Calculated properties

With r2SCAN, we obtain for a neutral Ba vacancy (V_Ba) in matlockite-type BaFCl (cell size N_atoms = 24) a net spin moment of the cell of 2 μB and a largest spin moment on one atom of 0.283 μB.
With PBE, we obtain for Fe incorporated on the Ti sublattice (Fe_Ti) in Ba₂SnTiO₆ (Fm3̄m) (1-in-4 replacement) a net spin moment of the cell of 4 μB and a largest spin moment on one atom of 3.061 μB.
Calculations on a neutral Mo vacancy (V_Mo) in a sheet of ordered W₀.₅Mo₀.₅Se₂ (cell size N_atoms = 36) with HSE06@PBE yield a net spin moment of the cell of 1.999 μB and a largest spin moment on one atom of 0.250 μB.
Calculations on Ti substituting for Ga (next to 4 P) in In4Ga2P3Sb3 (P3m1) (16.7% Ti) with PBEsol (remark: doubtful: the moment doesn't fit the electron count, so bands are partly filled on this k-mesh) yield a net spin moment of the cell of 1.217 μB and a largest spin moment on one atom of 0.737 μB.
Calculations on Pb incorporated on the Al sublattice (Pb_Al) in aluminium antimonide (AlSb) (Cmc2₁) (1-in-16 doping, with +1.2% equibiaxial strain parallel to (112̄0)) with PBE+D3 (remark: doubtful) yield a net spin moment of the cell of 0.129 μB and a largest spin moment on one atom of 0.026 μB.
Calculations on a neutral S self-interstitial (Sᵢ) in ordered W₀.₅Mo₀.₅S₀.₅Te₁.₅ (P3m1) (cell size N_atoms = 24) with PBE (remark: doubtful) yield a net spin moment of the cell of 0.000 μB.
Calculations on Zn substituting for In (site 2 of 4) in In4Ga4SSe7 (P3m1) (25% Zn) with r2SCAN+rVV10 (remark: doubtful) yield a net spin moment of the cell of 0.172 μB and a largest spin moment on one atom of 0.040 μB.
Calculations on a neutral Al vacancy (V_Al) (site 1 of 2) in ordered Al₁.₅Ga₀.₅O₃ (R3̄) (cell size N_atoms = 40) with PBE yield a net spin moment of the cell of 3 μB and a largest spin moment on one atom of 0.265 μB.
With PBEsol, we obtain for Se substituting for N in FeN (I-4m2) (under +2.4% of biaxial strain in the (001) plane, 12.5% Se) (remark: doubtful) a net spin moment of the cell of 2.827 μB.
Calculations on a substitutional Br atom (Br_S) in elemental sulfur (S) (P3₁21) (1-in-27 replacement) with AM05 yield a net spin moment of the cell of 1 μB and a largest spin moment on one atom of 0.217 μB.
With PBE, we obtain for a neutral In vacancy (V_In) in WZ indium monophosphide (cell size N_atoms = 36) (remark: doubtful: the moment doesn't fit the electron count, so bands are partly filled on this k-mesh) a net spin moment of the cell of 1.5 μB and a largest spin moment on one atom of 0.200 μB.
Calculations on Cd incorporated on the Al sublattice (Cd_Al) in lithium alanate (LiAlH₄) (P4̄3m) (1-in-8 replacement) with r2SCAN+rVV10 yield a net spin moment of the cell of 1 μB and a largest spin moment on one atom of 0.074 μB.
Calculations on Sb incorporated on the Se sublattice (Sb_Se) (site 2 of 2) in ordered SrSe₀.₅S₀.₅ (P4/nmm) (dopant: Sb, 25%) with PBE (remark: doubtful) yield a net spin moment of the cell of 0.299 μB and a largest spin moment on one atom of 0.080 μB.
With r2SCAN, we obtain for C incorporated on the N sublattice (C_N) (next to 3 Sn) in ordered Sn₁.₅Ge₁.₅N₄ (R3) (1-in-16 replacement) a net spin moment of the cell of 1 μB and a largest spin moment on one atom of 0.408 μB.
With r2SCAN, we obtain for Bi incorporated on the Mg sublattice (Bi_Mg) in ordered Mg₂Si₀.₅Ge₀.₅ (P4/mmm) (1-in-16 replacement) (remark: doubtful) a net spin moment of the cell of 0.200 μB and a largest spin moment on one atom of 0.009 μB.
Calculations on Au incorporated on the Cd sublattice (Au_Cd) (site 7 of 8) in ordered CdS₀.₁₂₅Se₀.₅Te₀.₃₇₅ (P3m1) (dopant: Au, 12.5%) with PBE+D3(BJ) (remark: doubtful) yield a net spin moment of the cell of 0.138 μB and a largest spin moment on one atom of 0.036 μB.
Calculations on a neutral Zn vacancy (V_Zn) in ordered Mg₀.₅Zn₀.₅GeO₃ (R3) (cell size N_atoms = 40) with AM05 yield a net spin moment of the cell of 2 μB and a largest spin moment on one atom of 0.235 μB.
With PBEsol, we obtain for N incorporated on the O sublattice (N_O) in lanthanum sesquioxide (La₂O₃) (P6/mmm) (1-in-18 doping, with +2% equibiaxial strain parallel to (0001)) a net spin moment of the cell of 1 μB.
Calculations on a neutral Sb self-interstitial (Sbᵢ) in CuAu-ordered GaSb₀.₅As₀.₅ (P4̄m2) (cell size N_atoms = 32) with PBE (remark: doubtful: the moment doesn't fit the electron count, so bands are partly filled on this k-mesh) yield a net spin moment of the cell of 0.777 μB and a largest spin moment on one atom of 0.122 μB.
Calculations on Te incorporated on the I sublattice (Te_I) (site 4 of 4) in ordered Cs₀.₅Rb₀.₅Ag₂I₃ (Amm2) (dopant: Te, 8.33%) with PBEsol yield a net spin moment of the cell of 0.999 μB and a largest spin moment on one atom of 0.343 μB.
With vdW-DF-cx, we obtain for Te substituting for As (site 4 of 4) in In2Al3As4Sb (Cm) (1 in 12) (remark: doubtful) a net spin moment of the cell of 0.086 μB and a largest spin moment on one atom of 0.013 μB.
Calculations on a neutral N interstitial in alpha-NaH2N (Fddd) (32-atom cell) with r2SCAN yield a net spin moment of the cell of 1 μB and a largest spin moment on one atom of 0.350 μB.
With PBE, we obtain for a neutral Sc vacancy (V_Sc) (site 3 of 3) in ordered YSc₁.₅In₀.₅N₃ (Pm) (cell size N_atoms = 36) (remark: doubtful: the moment doesn't fit the electron count, so bands are partly filled on this k-mesh) a net spin moment of the cell of 1.5 μB and a largest spin moment on one atom of 0.170 μB.
Calculations on Br incorporated on the S sublattice (Br_S) in MoSTe (P3̄m1) (1-in-8 replacement) with LDA (remark: doubtful) yield a net spin moment of the cell of 0.023 μB and a largest spin moment on one atom of 0.006 μB.
With LDA, we obtain for Se incorporated on the P sublattice (Se_P) in ordered GaSb₀.₂₅P₀.₇₅ (P4̄3m) (1-in-12 replacement) (remark: doubtful) a net spin moment of the cell of 0.000 μB and a largest spin moment on one atom of 0.000 μB.
Calculations on a neutral Ge vacancy (V_Ge) in zincblende Si₀.₅Ge₀.₅ (cell size N_atoms = 54) with LDA (remark: doubtful) yield a net spin moment of the cell of 0.249 μB and a largest spin moment on one atom of 0.041 μB.
With PBE, we obtain for S substituting for N (next to 1 Ge and 2 Si) in GeSiN2O (P21) (12.5% S) a net spin moment of the cell of 1 μB and a largest spin moment on one atom of 0.647 μB.
Calculations on Cr incorporated on the Ni sublattice (Cr_Ni) in hexagonal perovskite rubidium nickel trichloride (1-in-6 replacement) with revPBE yield a net spin moment of the cell of 12 μB and a largest spin moment on one atom of 2.731 μB.
With LDA, we obtain for Tl substituting for Cd in CdZnTe2 (P3m1) (1 in 9) (remark: doubtful) a net spin moment of the cell of 0.385 μB and a largest spin moment on one atom of 0.064 μB.
With PBE, we obtain for a neutral Cd vacancy (V_Cd) in ordered Cd₀.₅Zn₀.₅O (Cm) (36-atom supercell, +3% in-plane biaxial strain, (101̄0)-oriented in the ordered crystal's frame) a net spin moment of the cell of 1.927 μB and a largest spin moment on one atom of 0.277 μB.
Calculations on In substituting for Pb in tetragonal PbTiO3 (P4mm) (16.7% In) with LDA+U yield a net spin moment of the cell of 0.995 μB and a largest spin moment on one atom of 0.473 μB.
With PBE+D3(BJ), we obtain for a neutral Ga self-interstitial (Gaᵢ) in α-gallium mononitride (cell size N_atoms = 36) a net spin moment of the cell of 0.923 μB and a largest spin moment on one atom of 0.285 μB.